compound	symmetry	system	functional	remark	result
abstraction of one CH3CH(CH2)CH3 ligand from Al(CH3CH(CH2)CH3)3I* by ScI2* to yield Al(CH3CH(CH2)CH3)2I* and Sc(CH3CH(CH2)CH3)I2* on Al/Sc-terminated Al3Sc(111)	-	-	harmonic transition-state theory on rev-vdW-DF2	this method missed its lab check on barriers; an adsorbate has partly split; the saddle is only one stage's, and another may be higher; the barrier may be too low, as DFT didn't follow the whole path; DFT didn't follow the whole path	log10 of the forward rate constant in s⁻¹ (200 °C, per site at unit coverages) 9.8; log10 of the forward rate constant in s⁻¹ (300 °C, per site at unit coverages) 10.2; log10 of the forward rate constant in s⁻¹ (400 °C, per site at unit coverages) 10.6; log10 of the backward rate constant in s⁻¹ (300 °C, per site at unit coverages) 2.3
product-complex minimum on the gas-phase potential energy surface for MoCl5 + Si(NH2)3 → MoCl4 + SiCl(NH2)3	-	triplet; second reactant: a molecular model of a K centre, which is a threefold Si with an unpaired electron; surface modeled: silicon nitride	PBE0-D3(BJ)//ωB97X-D3(BJ) (ωB97X-V for some structures)	not checked against measurements	enthalpy at 298 K relative to the separated reactants -434.7 kJ/mol
molecular O2 interstitial defect in amorphous InGaO (In/Ga = 3/1)	-	at a site beside a void where it rests at charge 0 as a triplet O2 molecule, with O bonded to In at 2.64 Å, and O bonded to In at 2.51 Å, In at 2.51 Å	DD-PBE0	a learned potential made the glass; not checked against measurements, and a related check on crystals missed; one site in one model; includes a lasting rearrangement of the glass	transition level below conduction band (0/-2) 1.12 eV; transition level below conduction band (0/-1) 1.63 eV; transition level below conduction band (-1/-2) 0.60 eV
nitrided SiO2/4H-SiC (polar faces)	-	O atom (bonded to 1 H at 0.97 Å and 1 Si at 1.60 Å with an angle of 125°; bonded to the added H; 1.2 Å into the amorphous SiO2 from the interface at the C face (000-1) of 4H-SiC) at interstitial H (charge 0; spin moment 1 μB; 1.0 Å into the amorphous SiO2 from the interface at the C face (000-1) of 4H-SiC) in a stack	HSE06 ΔSCF	atoms' shifts narrowly missed their lab check; one small model of the interface; the mean of any spin-split line; the H stays a proton, with its electrons on the stack's own atoms	core-level O 1s binding-energy shift (relative to the mean line inside the amorphous SiO2 without the defect) -0.30 eV
beta-Ga2O3	-	C(O) center, O site with 4 Ga ligands, mean bond length 2.01 Å, net spin moment 1 μB when the charge is -1 and 0 μB when it is -2, metastable geometry at charge -1	HISS	-	mass-weighted displacement ΔQ between the charge states (-1/-2) 2.30 amu^½ Å; largest displacement of an atom between the charge states (-1/-2) 0.14 Å
antiparallel HfSe2 homobilayer with the stacking sequence AbC AcB	-	P = 1 GPa along the layer normal, ABC notation starting at the bottom, uppercase for anion sites	r²SCAN+rVV10	not checked against measurements	interlayer spacing between the facing atomic planes 3.057 Å; electrostatic potential step (vacuum above minus below) 70.6 mV; interlayer shear mode of rigid layers 14.0 cm-1; interlayer breathing mode of rigid layers 32.4 cm-1; mean electrostatic potential at the upper layer's atoms minus the lower's 58.2 mV; electron transfer from the lower layer to the upper -1.67 ×10¹² cm⁻²
4H-SiC	-	N(C)-V(Si) pair, 4H polytype, charge -1, spin 1, on the hexagonal site of C and the quasi-cubic site of Si, about Cs symmetry, nucleus: Si with 4 C at 1.82 to 1.92 Å, 3.67 Å from the atom with the most spin	HSE06	the isotropic part lacks core polarization	principal ²⁹Si hyperfine value (smallest in size) 11.4 MHz; principal ²⁹Si hyperfine value (middle in size) 11.4 MHz; principal ²⁹Si hyperfine value (largest in size) 11.7 MHz
substrate-free HfO2 film with a thickness of 8 cation layers, cut parallel to the (101) plane of the polar Pca21 crystal	-	biaxially strained by +1.5%, bare surfaces, polar axis [001]	PBEsol on r²SCAN+rVV10 geometries	not checked against measurements; includes the effect of the field from its faces' net charge; it may have no barrier to the lower form; only metastable	excess energy per surface area (mean of both faces, relative to the equally strained crystal) 1.879 J/m²; energy relative to the bulk monoclinic (P21/c) phase without strain 626.4 meV per cation
C–Cl pair (neutral atoms, isolated)	-	most stable electronic state found within the spin-unrestricted approach	scalar-relativistic r²SCAN	-	expectation value of S² (1.4 Å apart) 0.76
gas-phase DEA reaction SiClBrI + e⁻ → SiClBr + I⁻	-	-	r²SCAN-D4//ωB97X-D3(BJ)	not checked against measurements	thermochemical threshold energy at 0 K -1.29 eV
Pbcn ZrO2 (101) slab in vacuum (7 cation layers)	-	Miller indices referred to a 5.0 × 5.6 × 5.2 Å cell, clean surface	r²SCAN+rVV10	not checked against measurements; the Pbcn crystal isn't quite a minimum	spacing between cation layers 1 and 2 (counted from the face with the higher vacuum level) 1.295 Å; spacing between cation layers 2 and 3 (counted from the face with the higher vacuum level) 2.079 Å; spacing between cation layers 3 and 4 (counted from the face with the higher vacuum level) 1.712 Å; spacing between cation layers 4 and 5 (counted from the face with the higher vacuum level) 1.782 Å; spacing between cation layers 5 and 6 (counted from the face with the higher vacuum level) 2.090 Å; spacing between cation layers 6 and 7 (counted from the face with the higher vacuum level) 1.253 Å
Ge	-	N(Ge)-Sn(Ge) pair, at the measured lattice, charge -1, atom: Ge with 1 N at 1.91 Å and 3 Ge at 2.44 to 2.55 Å, 1.9 Å from the defect	r2SCAN	-	Bader charge of Ge (ground state) 0.52 e; change in the Bader charge of Ge (from the perfect crystal) 0.52 e
amorphous In-Ga oxide (In:Ga = 2:1)	-	In atom (bonded to 6 O at 2.10 to 2.25 Å), defect-free, quenched sample 2	r²SCAN with semicore states	such values missed their lab check, which had only other elements; a learned potential made the glass	quadrupole coupling C_Q of ¹¹⁵In 160 MHz
Hf	P63/mmc	antimony on a hafnium site at an I2-type (0001) stacking fault	RPBE on r²SCAN geometries	not checked against measurements	segregation energy (on the site nearest the fault plane, negative if bound) -0.477 eV
slab model of the monoclinic Hf0.5Zr0.5O2 (001) surface (P21/c, free-standing, 6 cation layers)	-	alternating Hf/Zr layers, 2 substitution(s) of 2 F for one O per 27 Å² cell on each side	HSE06 on r²SCAN+rVV10 geometries	not checked against measurements; the k-mesh can miss a band edge	electron affinity (from the bulk band edge, mean of both faces) 4.86 eV
gas-phase reaction WCl5(thf) → WCl5 + THF	-	thf: tetrahydrofuran	a collision-limit estimate on ωB97M(2)//PBE0-D3(BJ)	not checked against measurements; spin-orbit coupling is treated only roughly	log10 of an upper bound on the high-pressure rate constant in s⁻¹ (200 °C) 7.5; log10 of an upper bound on the high-pressure rate constant in s⁻¹ (300 °C) 9.4; log10 of an upper bound on the high-pressure rate constant in s⁻¹ (400 °C) 10.8
La-substituted wurtzite AlN (16.7% cation-site substitution)	-	(0001) film, εxx = εyy = 0%, single SQS cell (Al40La8N48)	r2SCAN	not checked against measurements	static permittivity perpendicular to c (at fixed strain) 11.23; static permittivity along c (at fixed strain) 13.20
F–Ni pair (neutral atoms, isolated)	-	lowest-energy state found, zero impact parameter, as a function of c.m. collision energy	scalar-relativistic r²SCAN	not checked against measurements	distance of closest approach (at 1 eV) 1.288 Å; distance of closest approach (at 3 eV) 1.243 Å; distance of closest approach (at 10 eV) 1.140 Å; distance of closest approach (at 30 eV) 0.988 Å; distance of closest approach (at 100 eV) 0.771 Å; distance of closest approach (at 300 eV) 0.572 Å
Ir(111) whose terrace holds 1.0 Cl atoms per nm²	-	etch step *Ir + *Cl → IrCl(g) (the Ir is an adatom, and takes Cl from the terrace), 1.02 nm^2 surface supercell	r²SCAN+rVV10	not checked against measurements; the open-shell product is less sure	reaction energy (to the separated products) 4.88 eV; desorption energy of the gaseous product 5.26 eV; desorption energy of the gaseous product (from its lowest adsorbed form found) 5.92 eV
adsorbed magnesium cluster of 5 atoms on single-layer WSe2	-	most stable structure located, not reacted with the substrate	r²SCAN+rVV10	this method missed its lab check	binding energy per atom against isolated adatoms (positive if bound) 0.47 eV; energy to detach one atom as an isolated adatom 0.76 eV; energy per atom relative to the bulk metal 1.09 eV; binding energy per atom against free atoms (positive if bound) 0.73 eV; energy to split into adsorbed clusters of 3 and 2 atoms 0.88 eV
clean Ru(0001) single-crystal surface	-	ordered monolayer of the carboxylic acid C12H24O2 (R-COOH → RCOO* + ½ H2, R = undecyl), coverage 4.54 molecules nm⁻², 2 per surface cell	rev-vdW-DF2	this kind of calculation missed its lab check; such changes were mostly too negative	change in work function on coating -1.56 eV
amorphous Si3N4 with 4.3 NH2 and 4.3 NH per nm²	-	reaction N-H* + Ru(tmm)(CO)3 → N-Ru(CO)3(tmm·H)* (Ru(tmm)(CO)3 = tricarbonyl(trimethylenemethane)ruthenium) at a full inhibitor layer of trichloro(propyl)silane (bound by Si(nPr)Cl3 + H* → SiC3H7Cl2* + HCl; 2.6 per nm²), 1.16 nm² cell, gas at 10 Pa	transition-state theory on ωB97M-V//r²SCAN+rVV10	not checked against measurements; a higher saddle may lie on the way; from a constrained structure, not a true saddle; its edge-sharing tetrahedra may be unusually reactive; one patch of a glass that a learned potential made; the slab has a lower form; with estimated vibrations	log10 of the rate constant of the reaction from the adsorbed state in s⁻¹ (250 °C) -13.5
clean (111) facet of Cu	-	inhibitor layer of diethyl sulfide (bound by Et2S → C4H9S* + ½ H2), simulation cell cross-section 1.48 nm²	optB88-vdW//r²SCAN+rVV10	r2SCAN+rVV10 missed its lab check on layers' densities and losses; the full layer is unfavourable at 200 °C and 100 Pa	saturation coverage (until sites run out or further molecules gain over 0.5 eV less than the first) 2.7 molecules per nm²
amorphous InGaZnO4 with a low mass density of 5.24 g cm⁻³	-	H atom (of a hydroxyl; nearest O at 0.975 and 2.17 Å; its O has Zn at 2.11 Å (which has 4 O), In at 2.28 Å (6 O), In at 2.37 Å (6 O)) at interstitial H (charge +1; as a hydroxyl; nearest metals Zn at 2.5 Å, Zn at 2.5 Å, In at 2.8 Å, In at 2.8 Å and Ga at 2.9 Å)	HSE06 on r²SCAN geometries	such values missed their lab check, which had only other elements; a learned potential made the glass; includes a lasting rearrangement of the glass	quadrupole coupling C_Q of ²H 0.273 MHz; field-gradient asymmetry η 0.02